Q: What does DFT (PBEsol) give for WTiVSi6 in P2 (on the lattice of ZrTiWSi6)?
A: The electron-phonon coupling constant λ is 0.453 and the mean free path le of conduction electrons at 300 K is 5.008 nm.